compound; case; method; remark; result
Ti replacing one Si atom in the outermost atomic layer of the Si-terminated (112) surface of tetragonal MoSi₂; -; RPBE on rescaled rev-vdW-DF2 geometries; the same calculation in rev-vdW-DF2 missed its lab check on pure metals; "energy to replace one silicon atom with titanium using the elemental solids as reservoirs -0.04 eV; segregation energy E_seg with respect to the same type of site at a depth of 4.4 Å (negative if this site is favoured) -0.66 eV"
non-crystalline Ga-Zn oxide of metal composition Ga:Zn = 2:1; "O vacancy holding one H (charge 0; as H on metal; the missing O was bonded to 2 Ga and 2 Zn; nearest metals Zn at 1.7 Å, Ga at 2.1 Å, Zn at 2.4 Å, Ga at 2.5 Å and Ga at 3.5 Å)"; LAK on r²SCAN geometries; "not checked against measurements; a learned potential made the glass; this form is never the stable one in HSE06"; "root-mean-square width of the entire electron spin resonance spectrum arising from indium, gallium and hydrogen hyperfine interactions 73.3 mT; standard deviation of the full EPR spectrum due to In, Ga and H hyperfine splittings excluding the largest-contributing nucleus 33.6 mT; participation ratio P of the spin distribution (~170-atom cell, whole cell = 1) 0.046"
elementary step CH₃CH(CH₃)NCHCH₃* + * → CH₃CH(CH₃)NCCH₃* + H* on CoSi₂(111) with Si termination; -; optB88-vdW//rev-vdW-DF2; not checked against measurements; Δ_rE for separately adsorbed species -0.34 eV
pristine Ir(111); "surface Ir atom (bonded to H and 9 Ir; 0.1 Å above the adsorbate-free surface's top heavy atom) beside intact adsorbed SiH(NMe2)3, coverage 0.98 per nm²"; r²SCAN ΔSCF on r²SCAN+rVV10 geometries; "its lab check passed, but had no case like this; at best metastable, as a reacted form is lower"; "Ir 4f7/2 XPS peak position on a Fermi-referenced binding-energy scale calibrated with one measured line 60.58 eV; ΔE_B(Ir 4f7/2) relative to the substrate line -0.23 eV; Ir 4f7/2 BE shift from the substrate line (initial-state part only) -0.33 eV; final-state contribution to the Ir 4f7/2 core-level shift relative to the substrate peak 0.10 eV"
O interstitial in low-density amorphous InGaZnO₄ (5.24 g/cm³); at a site where it rests at charge 0 as a peroxide ion, with O bonded to In at 2.15 Å, In at 2.43 Å, and O bonded to In at 2.15 Å, In at 2.23 Å; r2SCAN meta-GGA; "a learned potential made the glass; not checked against measurements, and a related check on crystals missed; a single hole may be bound too weakly; one site in one model; includes a lasting rearrangement of the glass"; effective correlation energy U_eff -0.32 eV
amorphous In-Ga-Zn oxide (In:Ga:Zn = 2:1:2); "H atom (neighbours In at 1.93 Å (which has 4 O), In at 2.05 Å (5 O); nearest O at 2.58 and 2.70 Å) at an O vacancy holding two H (charge 0; as two H on metals; the missing O was bonded to 2 In and 2 Zn; nearest metals In at 2.2 Å, In at 2.2 Å, Zn at 2.6 Å, Zn at 3.1 Å and In at 3.7 Å)"; r2SCAN meta-GGA; "such values missed their lab check, which had only other elements; a learned potential made the glass"; "²H QCC (C_Q) -0.027 MHz; quadrupole asymmetry parameter η 0.58"
gas-phase dissociative electron attachment e⁻ + Co(C2Me2)(CO)(NO) → Co(CO)(NO)⁻ + MeC≡CMe; C2Me2: 2-butyne; r²SCAN-D4//ωB97X-D3(BJ); not checked against measurements; thermodynamic threshold energy at 0 K 0.64 eV
gas-phase dissociative ionization e⁻ + RhMe(CO)2 → RhMe(CO) + CO⁺ + 2 e⁻; -; B2GP-PLYP-D3(BJ)//ωB97X-D3(BJ); not checked against measurements; thermodynamic threshold energy at 0 K 15.57 eV
P substituting for Ru at the Σ3 (112)[1-10] symmetric tilt grain boundary in CsCl-type RuAl; 1.15 solute atoms per nm²; r2SCAN meta-GGA; not checked against measurements; E_seg at the most stable site vs. the same site type in bulk RuAl (negative if bound) -1.03 eV
gas-phase dissociative ionization e⁻ + Si(OMe) → Si⁺ + OCH3 + 2 e⁻; -; CCSD(T)//ωB97X-D3(BJ); not checked against measurements; thermodynamic threshold energy at 0 K 12.66 eV
pristine Au(111); ordered monolayer of the alkyne C10H18 (R-C≡CH → RCC* + ½ H2, R = octyl), 4.58 molecules per nm², 1 per cell; rev-vdW-DF2; without the herringbone reconstruction; "number of gauche defects in the tails 0 per cell; average number of bonds formed with the substrate 3 per molecule; mean d(C_mol–Au_surf) 2.28 Å"
H-covered 4H-SiC(0001) surface with steps one bilayer high; reaction H* + H* → H2(g) (recombinative desorption) at an atom of a step's edge and a top atom bonded to it (C-H and Si-H), 2.62 nm² cell; rev-vdW-DF2//r²SCAN+rVV10; not checked against measurements; "reaction energy to the separated products 2.84 eV; reaction energy ΔE before by-product desorption, products adsorbed 2.75 eV; energy needed to release the adsorbed product into the gas phase 0.09 eV"
non-polar orthorhombic (Pbcn) ZrO2 with Sc on 12.5% of the cation sites and Ta on 12.5% of the cation sites; stress-free, one quasi-random Zr24Sc4Ta4O64 cell; DFT (PBEsol); not checked against measurements; "shortest axis of the pseudocubic unit cell 4.932 Å; intermediate pseudocubic lattice constant 5.185 Å; pseudocubic long-axis length 5.681 Å"
parallel two-layer stack with HfS₂ (AbC) below and PtS₂ (AbC) above; sites lettered from the bottom, anions in capitals, strained to a common lattice; HSE06-D3(BJ) on r²SCAN+rVV10 geometries; not checked against measurements; potential step ΔV (upper minus lower vacuum) -100.4 mV
adsorbed CH₃CCCCH on Mo(110); -; RPBE//rev-vdW-DF2; the same calculation in rev-vdW-DF2 missed its lab check on binding energies; "adsorption Gibbs free energy ΔG_ads(T, p) at T = 200 °C and p = 10 Pa, harmonic approximation -2.78 eV; adsorption Gibbs free energy ΔG_ads(T, p) at T = 300 °C and p = 10 Pa, harmonic approximation -2.48 eV; adsorption Gibbs free energy ΔG_ads(T, p) at T = 400 °C and p = 10 Pa, harmonic approximation -2.18 eV"
amorphous HfO₂ with 6.7 OH/nm²; "reaction toluidine → toluidine* (which only swaps a proton with the surface; toluidine = p-toluidine), 1.19 nm² cell, gas at 10 Pa"; transition-state theory on r²SCAN+rVV10; "this method missed its lab check on sticking probabilities; one patch of a glass that a learned potential made; other bonds change too; the step only swaps a proton, and leaves the molecule whole"; log10 of the back-reaction rate constant in s⁻¹ at 250 °C 2.1